Measurements on LaCuOTe (P4/nmm) find a band gap of 2.3 eV (ZrCuSiAs type, direct).
Task: estimate the HSE result for LaCuOTe (lanthanum copper oxytelluride) (P4/nmm, no. 129).
Answer: calculated smallest direct gap 2.350 eV

Q: What does PBE+rVV10L give for Sn4SiGe3 (P3m1) (+3% biaxial strain in the (0001) plane, other dimensions held)?
A: The density of states within about 0.2 eV of the Fermi level is 0.107 states/eV per atom.